Computed values

At the PBEsol on r²SCAN+rVV10 geometries level, an m-Hf0.5Zr0.5O2 (-111) slab in vacuum (P21/c, 6 cation layers) (Hf and Zr in alternate planes, with 2 H2O taken up on each face, doped with 2 La for Hf and 1 O vacancy per 44 Å² cell, dopants in the outermost cation layer at the face with the higher vacuum level before doping) (remark: the same calculation in r2SCAN+rVV10 missed its lab check; includes a lasting rearrangement of the host) shows an energy of segregation from the slab's innermost layers (negative when energetically favourable) of -1.070 eV per La.
At the r²SCAN on r²SCAN+rVV10 geometries level, a free-standing (111) film of 6 cation layers cut from monoclinic (P21/c) HfO2 (bare, doped with 1 La for Hf and 1 interstitial H per 49 Å² cell, dopants in the second cation layer) (remark: the same calculation in r2SCAN+rVV10 missed its lab check) shows an energy of segregation from the slab's innermost layers (negative when energetically favourable) of -1.091 eV per La.